Calculated properties

Y2Sc2O in P4/mmm, (110) surface, ending in half a plane of Sc2O over 2 Y / r²SCAN / tensile surface stress averaged over directions: 1.1 N/m
beta-CuSe(001) surface, Se termination above Cu / r²SCAN / tensile surface stress averaged over directions: 3.9 N/m
Cu2 Li1 P2 Yb1(01-11) surface in #164, a half-occupied layer of Li termination above Cu / r²SCAN / tensile surface stress averaged over directions: 1.2 N/m
MoSi2-type Ti2Pd(103) surface, Ti2Pd termination above Ti2Pd / r²SCAN / tensile surface stress averaged over directions: 1.8 N/m
Ta6MoIr in I4/mmm, (101) surface, ending in half a plane of Ir over Ta / r²SCAN / tensile surface stress averaged over directions: 3.2 N/m
Ho1 Se2(001) surface in #129, Se termination above Ho / r²SCAN / tensile surface stress averaged over directions: 2.8 N/m
Ba6 O18 W3 Y2(0001) surface in #166, Ba termination above 3 O / r²SCAN / tensile surface stress averaged over directions: 0.1 N/m
ErPtSb in F-43m, (110) surface, ending in ErPtSb over ErPtSb / r²SCAN (remark: 4f levels left out) / tensile surface stress averaged over directions: 1.3 N/m
In4 Sr1(101) surface in #139, a half-occupied layer of Sr termination above In / r²SCAN / tensile surface stress averaged over directions: 0.8 N/m
LiCuVO4 in Imma, (001) surface, ending in half a plane of Li over 2 O / r²SCAN / tensile surface stress averaged over directions: 0.0 N/m
PdAl2 in Fm-3m, (110) surface, ending in PdAl2 over PdAl2 / r²SCAN / tensile surface stress averaged over directions: 0.4 N/m
N3 Sc1 Zr2(0001) surface in #164, a half-occupied layer of Sc termination above N / r²SCAN / tensile surface stress averaged over directions: -0.8 N/m